Simulation summary

Q: What does PBEsol give for Pb2TiSnO6 (space group Pmm2) (+3.6% shear strain between [010] and [001])?
A: The strain-induced change in total energy is 2.124 meV per atom and the shear stress τ is 1.870 GPa.